DFT results

formula  symmetry  case  functional  remark  result
hafnium zirconate (HfZrO4)  Pc  pair made of an oxygen vacancy defect and a lanthanum dopant on a hafnium site, polar orthorhombic phase, Hf and Zr in alternate (001) planes, charge 0, spin 1/2, on the O site with 2 Hf and 1 Zr at a mean 2.11 Å, about C1 symmetry, nucleus: Hf with 6 O at 2.03 to 2.22 Å, 3.6 Å from the atom with the most spin  HSE06 hybrid DFT  the isotropic part lacks core polarization  smallest-magnitude principal value of the ¹⁷⁷Hf hyperfine tensor 44.4 MHz; ¹⁷⁷Hf principal hyperfine coupling constant (middle by magnitude) 46.9 MHz; ¹⁷⁷Hf HFC principal value Aii (greatest in magnitude) 70.2 MHz
InAl3As4  P-43m  Sr on Al's site, an ordered alloy  DD-RSH-CAM  a further charge may be stable; this method missed its lab check  q_max (stable charge states) 0.00 e; lowest stable charge state q -1 e
amorphous phase of In-Ga-Zn-O with 5:1:6 cation stoichiometry  -  O atom (bonded to 1 In and 3 Zn; to 2 In and 2 Zn without the defect; 2.88 Å from the defect) at an O vacancy holding one H (charge -1; as H on metal; the missing O was bonded to 4 Zn; nearest metals Zn at 1.8 Å, Zn at 1.9 Å, Zn at 2.1 Å, Zn at 2.1 Å and Ga at 3.5 Å)  r2SCAN meta-GGA  not checked against measurements; a learned potential made the glass; it may ionize in a larger cell; metals trap two of the electrons, and in HSE06 such forms are almost never as stable as charge +1; without the cell's charged background, about 0.2 eV higher per unit of positive charge; with the core hole its sign may differ  ΔEB(O 1s, initial state) with respect to the pristine-film O average -0.33 eV; defect-induced initial-state shift in the O 1s binding energy of the same atom -0.60 eV
amorphous In-Zn oxide (In:Zn = 1:3)  -  Zn atom (neighbours O at 1.94 and 1.99 Å; H at 1.59 and 1.74 Å; nearest metal Zn at 2.83 Å; 1.59 Å from the defect) at an O vacancy holding two H (charge 0; as two H on metals; the missing O was bonded to 4 Zn; nearest metals Zn at 1.7 Å, Zn at 2.0 Å, Zn at 2.5 Å, Zn at 3.1 Å and Zn at 3.4 Å)  r2SCAN meta-GGA  not checked against measurements; a learned potential made the glass; includes a lasting rearrangement of the glass; with the core hole its sign may differ  ΔEB(Zn 1s, initial state) with respect to the pristine-film Zn average 0.80 eV; defect-induced initial-state shift in the Zn 1s binding energy of the same atom 1.01 eV
beta-Si3N4  P63/m  Si on N's site next to Si on N's site, charge -1, spin 1/2, on the N site with 3 Si at a mean 1.73 Å and the N site with 3 Si at a mean 1.73 Å, about C1 symmetry, nucleus: Si with 4 Si at 2.17 to 2.25 Å, part of the defect, 2.17 Å from the atom with the most spin  HSE06 hybrid DFT  this charge is never the stable one  integrated spin magnetization in the atom's Voronoi volume 0.035 electrons; atomic s spin population ρs (PAW sphere) 0.001 electrons; p contribution to the site's PAW-sphere spin magnetisation 0.003 electrons; d-projected spin magnetization within the atom's PAW sphere 0.006 electrons
gas-phase proton-transfer reaction Ni(CH2CHCH2)2 + CH3CH2OH → Ni(CH2CHCH2)(CH3CH2O) + CH3CHCH2  -  -  ωB97X-D3(BJ)  -  molar activation entropy from infinitely separated reactants along the singlet reaction path at 1 bar and 298 K -166.3 J/(mol K); ZPE contribution to ΔH‡ relative to the separated reactants on the singlet surface -7.6 kJ/mol
one H atom on free-standing monolayer h-BN with a six-atom hole (one ring) whose 6 rim atoms each carry one H  -  where it lands  RPBE-D3(0) on r²SCAN+rVV10 geometries  -  net spin magnetisation 1 μB
elementary step Ru(C2H5)Cp(CO)2* → Ru(CH3CH)Cp(CO)2* + H* on the Ru(10-15) surface precovered with 4.1 C2H5 species per nm²  -  1.69 nm² cell  rev-vdW-DF2  this method missed its lab check on clean surfaces' barriers; any barrier to entering the layer is left out  ETS relative to the gas-phase reactant -1.97 eV
the reaction CH3NCH2* → CH3NCH* + H* on Si-terminated Mo5Si3(110)  -  -  harmonic transition-state theory on optB88-vdW//rev-vdW-DF2  the same calculation in rev-vdW-DF2 missed its lab check on barriers; the barrier may be too low, as DFT didn't follow the whole path  log10 of the forward rate constant in s⁻¹ at 200 °C 3.0; log10 of the forward rate constant in s⁻¹ at 300 °C 5.0; log10 of the forward rate constant in s⁻¹ at 400 °C 6.4; log10 of the reverse rate constant in s⁻¹ at 300 °C, per site at unit coverages 5.2; log10 of the probability of reaction per surface impingement from the gas at 300 °C 0.0
amorphous indium zinc oxide with an atomic In:Zn ratio of 5:1  -  In atom (bonded to 5 O; 2.92 Å from the defect) at an O vacancy holding two H (charge 0; as two H on metals; the missing O was bonded to 3 In; nearest metals In at 1.8 Å, In at 2.2 Å, In at 2.3 Å, In at 3.1 Å and In at 3.3 Å)  r2SCAN meta-GGA  such values missed their lab check, which had only other elements; a learned potential made the glass; includes a lasting rearrangement of the glass  QCC C_Q for In-115 -252 MHz; EFG asymmetry parameter η 0.71
CH2CHCCCHCHC adsorbed on the Ir(100) surface  -  -  RPBE//rev-vdW-DF2  the same calculation in rev-vdW-DF2 missed its lab check  reaction energy of formation from gaseous CH4 and gaseous H2 8.00 eV
SiH3CH3* → CH3* + SiH3* on tetragonal MoSi2(112) (Si-terminated) with 9.7 CO/nm² preadsorbed  -  1.24 nm² cell  harmonic transition-state theory on r²SCAN+rVV10//rev-vdW-DF2  the same calculation in rev-vdW-DF2 missed its lab check on clean surfaces' barriers; the layer has a lower arrangement that the search missed; the barrier may be too high, as the path starts above the reactants' lowest state; the surface itself rearranges; counts from the reactant's rearranged layer; the top may be too high, as its layer is in a higher form than the reactant's; may include a further rebuilding of the surface; only an estimate, as no saddle converged  log10 of the unblocked reaction probability per gas-surface encounter at 300 °C (no blocking by the layer) -26.0